Calculated properties

bare GaAs(110), Si atom (in ClH2Si; bonded to 2 H and Cl, and to As of the surface) of reacted SiH2Cl2 (split into ClH2Si (on As) and Cl (on Ga)), coverage 0.74 per nm² by r2SCAN ΔSCF on r2SCAN+rVV10 geometries (remark: its lab check passed, but had no case like this; other products may be lower) → core-level Si 2p3/2 binding energy (from the vacuum level of the adsorbate-free surface, calibrated to one measured line) 106.41 eV
bond cleavage in isolated Zn(SiCl₃)Cl⁻ giving ZnCl + SiCl₃⁻ by ωB97M-V//ωB97X-D3(BJ) (remark: not checked against measurements) → dissociation energy at 0 K 1.39 eV
In-Ga-Zn oxide (amorphous, 5:1:3 metal atomic ratio), In atom (bonded to 6 O; 2.72 Å from the defect) at interstitial H (charge -1; as a hydroxyl; nearest metals Zn at 2.4 Å, Zn at 2.4 Å, In at 2.7 Å, In at 2.7 Å and Ga at 2.7 Å) by r²SCAN (remark: not checked against measurements; a learned potential made the glass; it may ionize in a larger cell; metals trap two of the electrons, and in HSE06 such forms are almost never as stable as charge +1; without the cell's charged background, about 0.2 eV higher per unit of positive charge; with the core hole its sign may differ) → initial-state In 1s binding-energy shift (relative to its element's mean in the defect-free film) -0.23 eV, initial-state In 1s binding-energy shift (relative to the same atom without the defect) 0.32 eV
Pca2₁ ZrO₂ with 9.38% Mn on cation sites, compensated by vacancies on 4.69% of O sites, stress-free, one quasi-random Zr29Mn3O61 cell, uniform polarization reversal through the tetragonal structure by LDA (remark: not checked against measurements; a more distorted form of the stress-free polar phase is lower; probably an upper bound; an electronic state is unsure; the tetragonal structure is no minimum here, so the path may pass by others) → switching barrier 10.2 meV per formula unit
bare amorphous Al2O3, surface Al atom (bonded to 5 O; 0.9 Å below the surface's top heavy atom) by PBEsol ΔSCF on r2SCAN+rVV10 geometries (remark: one small patch, and a learned potential made the glass; its calibration, in a metal, may not carry over) → core-level Al 2p3/2 binding energy (from the vacuum level, calibrated to one measured line) 79.60 eV
O_ad on Cp/Ru(0001) with a Cp surface density of 1.3 nm⁻², 1.59 nm² cell by RPBE//rev-vdW-DF2 (remark: the same calculation in rev-vdW-DF2 missed its lab check on clean surfaces) → formation energy (against H2O(g) and H2(g)) -0.14 eV
gas-phase reaction WO2Cl → WO2 + Cl by a collision-limit estimate on ωB97M-V//PBE0-D3(BJ) with Lindemann falloff (remark: not checked against measurements; spin-contaminated) → log10 of an upper bound on the rate constant in s⁻¹ (300 °C, in 100 Pa of N2) -29.3
Pca2₁ ZrO₂ with 3.12% Ba on cation sites, compensated by vacancies on 1.56% of O sites, (001) film at +1% biaxial strain, one quasi-random Zr31BaO63 cell, uniform polarization reversal with oxygen crossing the cation planes, through Pbcm by PBEsol (remark: the same calculation in r2SCAN+rVV10 missed its lab check; real films switch at far lower fields) → intrinsic coercive field from the path's steepest slope (forward) 15.0 MV/cm, intrinsic coercive field from the path's steepest slope (backward) 14.7 MV/cm
C₂H₅ on Si-terminated Mo₃Si(110) by r2SCAN+rVV10//rev-vdW-DF2 (remark: the same calculation in rev-vdW-DF2 missed its lab check) → formation energy (against CH4(g) and H2(g)) 0.86 eV
Σ3 (112) symmetric tilt boundary with [11̄0] tilt axis in face-centered cubic copper by r²SCAN → radius of the largest interstitial hole, to the nearest nucleus 1.91 Å
AlH₂(ads) → AlH(ads) + H(ads) on Al-terminated RuAl(100) by rev-vdW-DF2 (remark: this method puts whole depositions too far uphill) → reaction energy (each species adsorbed separately) 0.51 eV
rutile GeO2 (P42/mnm), Sb on Ge's site, charge +1, no free-carrier scattering, 1e20 defects/cm³, 300 K, relaxation-time approximation by r2SCAN + T-matrix and Boltzmann transport (remark: this method missed its lab check on dopants that give free carriers; the defect's scattering is probably a little low) → phonon frequency (below which 50% of the heat is carried) 3.9 THz, phonon mean free path (below which 50% of the heat is carried) 71 nm
β-Si₃N₄(0001) surface with 6.0 NH₂ and 6.0 NH groups per nm², Cl atom (bonded to Si; Cl-Si 2.28 Å; one of 2 alike) of intact adsorbed Si2Cl6, coverage 0.67 per nm² by PBEsol ΔSCF on r2SCAN+rVV10 geometries (remark: not checked against measurements) → core-level Cl 2p3/2 binding-energy shift (relative to Cl bonded to Si in gaseous Si2Cl6) -4.06 eV
V-substituted orthorhombic Pca2_1 Hf₀.₅Zr₀.₅O₂ (V on 12.5% of cation sites) compensated by vacancies on 3.12% of cation sites, stress-free, one quasi-random Zr14Hf13V4O64 cell, single domain, axis 1 the long one and 3 along the polarization as counted from fluorite by LDA (remark: not checked against measurements) → piezoelectric constant e33 -2.03 C/m², piezoelectric constant e31 -3.09 C/m², piezoelectric constant e32 -2.74 C/m², piezoelectric constant e15 -0.40 C/m², piezoelectric constant e24 0.16 C/m²
perovskite LaPdO₃, r2SCAN structure, axes c < a < b by HSE06 + Boltzmann transport with a constant relaxation time (remark: the same calculation in r2SCAN missed its lab check on Hall coefficients for a constant mean free path; the mean Hall coefficient's sign depends on the scattering that is assumed; so anisotropic that a polycrystal's value can lie far from the mean) → ordinary weak-field Hall coefficient at 295 K (negative if electron-like) (field along a) -2.03 ×10⁻¹⁰ m³/C, ordinary weak-field Hall coefficient at 295 K (negative if electron-like) (field along b) 2.84 ×10⁻¹⁰ m³/C, ordinary weak-field Hall coefficient at 295 K (negative if electron-like) (field along c) -1.15 ×10⁻¹⁰ m³/C, ordinary weak-field Hall coefficient at 295 K (negative if electron-like) (averaged over directions) -0.113 ×10⁻¹⁰ m³/C
H₂O on the bare p(2×2)-reconstructed Si(100) surface with buckled dimers, coverage 0.85 per nm², intact by r2SCAN+rVV10 → shortest bond from adsorbate O to surface Si 1.96 Å, largest change in O-H bond length on adsorption 0.023 Å